DFT results

When aqueous [Pd(NO3)(OH)(H2O)2] (square planar, singlet, ligand bound by 1 O; ligand, in any protonation state: nitrate) is calculated with B3LYP-D4/C-PCM with 12 explicit outer waters, the mean coordination bond length ⟨Pd–O_lig⟩ is 2.058 Å, the mean Pd–O(hydroxo) distance is 1.987 Å, the mean Pd–O(aqua) distance is 2.058 Å, the number of H-bonds donated by the solute to the outer waters is 4 and the number of hydrogen bonds donated to the solute by outer-shell water molecules is 3.